Computed values

With r²SCAN, we obtain for neutral carbon at an interstitial site (C_i) in MnP-type FeP [Pnma] (32-atom cell) a D(E) averaged from about 0.4 eV below to about 0.4 eV above E_F of 0.222 states/eV per atom, a total magnetization of the cell of 0.068 μ_B and a max. atomic spin moment m_s of 0.984 μ_B.

With GGA-PBE, we obtain for a (100)-oriented surface of Cd2ZnTe3 [I-4m2] (9.1 Å film) a surface energy σ of 0.21 J m-2.

With GGA-PBE, we obtain for a substitutional iron impurity at the cobalt site (Fe_Co) in TaCo2 [Fd-3m] (1 in 16) (remark: doubtful) a total magnetization of the cell of 6.332 μ_B.

With GGA-PBE, we obtain for AlCu [P4/mmm] a D(E) averaged from about 0.4 eV below to about 0.4 eV above E_F of 0.325 states/eV per atom, a Drude plasma energy ħω_p averaged over directions of 8.478 eV, an intraband plasma energy for polarisation parallel to the basal plane of 7.853 eV, a Drude ħω_p (c-axis component) of 9.606 eV, a ρ × λ (directional average) of 7.560 10⁻¹⁶ Ω m² and an ab-plane ρ × λ of 8.748 10⁻¹⁶ Ω m².

With GGA-PBE, we obtain for Cd3HgMgSe5 [Cm] (remark: doubtful: it includes the strain energy of another functional's geometry) an E_f of -0.65 eV/atom.

With PET-OMat-S (machine-learned potential), we obtain for Ru4Cu3Al3 [C2/m] an E_f of -0.16 eV/atom.

With PBEsol+D3(BJ), we obtain for Sn2SiGeO8 [Pm] (remark: doubtful: it includes the strain energy of another functional's geometry) an energy of mixing ΔE_mix (reference states: SnSiO4 and SnGeO4, both in space group Pmn21) of 2.837 meV per atom.

Calculations on SrCaZnWO6 [Pc] with vdW-DF-C09 yield an electron band mass of 2.00 m₀.

With MACE-MPA-0 (machine-learned potential), we obtain for neutral antisite cobalt on the iron sublattice (Co_Fe) in FeCoB [Ima2] (under +1.5% of biaxial strain in the (001) plane ({100} on the underlying tetragonal axes), 24-atom cell, from the pure elements) a formation energy of 0.10 eV.

Calculations on a (110)-oriented surface of Li4BaN2 [I41/amd] (6.8 Å film) with GGA-PBE yield an electron affinity of 1.76 eV.

Calculations on a neutral nitrogen-site vacancy (V_N) (site 1 of 6) in Ga5AlN6 [Cm] (36-atom cell, from the pure elements) with MACE-MPA-0 (machine-learned potential) yield a formation energy of 4.56 eV.

Calculations on a 2D slab of BiSbSTe2 [C2/m] (2 layers) with PBE0@PBE yield a calculated energy band gap of 1.24 eV.

Calculations on Pd5CdAs [P4/mmm] with GGA-PBE yield a D(E) averaged from about 0.4 eV below to about 0.4 eV above E_F of 0.382 states/eV per atom.

With GLLB-SC, we obtain for Sn2BiSb3Te8 [Cm] an electron band mass of 0.12 m₀.

Calculations on NiCuAl [Imm2] with AM05 yield a D(E) averaged from about 0.4 eV below to about 0.4 eV above E_F of 0.427 states/eV per atom.

With r²SCAN, we obtain for a (001)-oriented surface of monoclinic Ag2CO3 (9.8 Å film) a surface energy σ of 0.46 J m-2.

With LAK, we obtain for Sn2Ge2SeTe3 [Cm] (remark: doubtful) an electron band mass of 0.22 m₀.

With HSE06@PBE, we obtain for a 2D slab of InGaSe2 [P-3m1] (2 layers) an ionization potential (IP) of 5.85 eV.

Calculations on a (110)-oriented surface of chalcopyrite CuAlTe2 (8.5 Å film) with HSE06 yield a calculated energy band gap of 1.61 eV. In experiments on bulk CuAlTe2 (I-42d), the band gap is 2.06 eV (approximate).

With r²SCAN, we obtain for φ-AgIn2 [I4/mcm] a D(E) averaged from about 0.4 eV below to about 0.4 eV above E_F of 0.352 states/eV per atom.

Calculations on a neutral oxygen-site vacancy (V_O) (site 1 of 3) in Sn3GeO8 [Cmmm] (24-atom cell, from the pure elements) with MACE-MPA-0 (machine-learned potential) yield a formation energy of 4.13 eV.

With GGA-PBE, we obtain for CsKBr2 [R-3m] a calculated energy band gap of 4.24 eV.

Calculations on a 2D slab of FeOCl-type ZrNI (2 layers) with r²SCAN+D3(BJ) yield a cleavage energy of 0.25 J m-2.

Calculations on a (11-20)-oriented surface of InAl2N3 [P3m1] (8.1 Å film) with PBE+D3 yield an ionization potential (IP) of 5.06 eV.

With r²SCAN+rVV10, we obtain for Cu4OSe [P-43m] an electron band mass of 0.51 m₀.

Calculations on TaNbC2 [P4/mmm] with r²SCAN yield a D(E) averaged from about 0.2 eV below to about 0.2 eV above E_F of 0.312 states/eV per atom and a Fermi-surface average of v_F of 9.284 10⁵ m/s.

Calculations on a neutral tellurium-site vacancy (V_Te) (site 3 of 8) in NbW3Te8 [Pm] (24-atom cell) with optB88-vdW yield a D(E) averaged from about 0.4 eV below to about 0.4 eV above E_F of 0.420 states/eV per atom.

Calculations on a neutral selenium-site vacancy (V_Se) in Zr2SeTe3 [P3m1] (24-atom cell) with PBE+D3(BJ) yield a mean radial displacement of the defect's first coordination shell (positive outward) of 0.049 Å and a largest atomic shift in the host crystal of 0.049 Å.

With rSCAN, we obtain for a neutral zinc-site vacancy (V_Zn) (site 2 of 3) in BeZn3S4 [R3m] (32-atom cell, from the pure elements) (remark: doubtful: it includes the strain energy of another functional's geometry) a formation energy of 4.45 eV.

With optB88-vdW, we obtain for ZnSnSb2 [I-42d] (remark: doubtful: it includes the strain energy of another functional's geometry) an E_f of 0.01 eV/atom.

Calculations on a (11-20)-oriented surface of CuPt-type InGaP2 (8.0 Å film) with LAK yield an ionization potential (IP) of 5.69 eV.

With GGA-PBEsol, we obtain for a neutral silicon-site vacancy (V_Si) in hexagonal Ta5Si3 (32-atom cell, Ta-rich) (remark: doubtful: it includes the strain energy of another functional's geometry) a formation energy of 2.42 eV.